{"formula": "MgNaRbBr2Cl2", "sg": "Pmc21, orthorhombic", "xc": "DD-r2SCANH with spin-orbit coupling", "calculated bandgap energy [eV]": 7.4}
{"formula": "Al2LiO4H", "sg": "R-3m, rhombohedral", "xc": "DFT-HSE06", "calculated bandgap energy [eV]": 8.1}
{"formula": "SiSF8", "sg": "P-4", "xc": "HSE06+D3", "calculated bandgap energy [eV]": 7.5}
{"formula": "Mg18LuLiSe16S4", "sg": "P4/mmm, tetragonal", "xc": "DFT-HSE06", "calculated bandgap energy [eV]": 2.8}
{"formula": "CdSn2GeSe4", "sg": "R3m", "xc": "DFT-r2SCAN", "calculated bandgap energy [eV]": 0.9}
{"formula": "CaO (calcium oxide)", "sg": "P63/mmc, hexagonal", "xc": "DFT-HSE06", "calculated bandgap energy [eV]": 5.5, "lab value": "CaO (Fm-3m): band gap = 6.9 eV (direct, optical)"}
{"formula": "BeZnS2", "sg": "P-4m2, tetragonal", "xc": "DD-RSH-CAM with spin-orbit coupling", "calculated bandgap energy [eV]": 4.7}
{"formula": "MgSe2", "sg": "Pnnm, orthorhombic", "xc": "DFT-HSE06", "calculated bandgap energy [eV]": 2.0}
{"formula": "Ti2Tl2Cs4O7", "sg": "P21/c, monoclinic", "xc": "DFT-HSE06", "calculated bandgap energy [eV]": 3.6}
{"formula": "WTi", "sg": "Fd-3m, cubic", "xc": "DFT-PBEsol", "calculated bandgap energy [eV]": 0.0}
{"formula": "L12-ordered PtFe3", "xc": "DFT-r2SCAN", "calculated bandgap energy [eV]": 0.0}
{"formula": "Ba2ZnAs2", "sg": "Ibam", "xc": "DFT-HSE06", "calculated bandgap energy [eV]": 1.2}
{"formula": "Tm26S33", "sg": "Cm, monoclinic", "xc": "DFT-r2SCAN", "remark": "4f levels left out", "calculated bandgap energy [eV]": 0.0}
{"formula": "AlGe2P", "sg": "R3m, rhombohedral", "xc": "DFT-HSE06", "calculated bandgap energy [eV]": 1.0}
{"formula": "Cd2Ge2As3P", "sg": "C2, monoclinic", "xc": "DFT-HSE06", "calculated bandgap energy [eV]": 0.8}
{"formula": "LiSb4Se4S4", "sg": "F-43m, cubic", "xc": "r2SCAN+rVV10", "calculated bandgap energy [eV]": 0.0}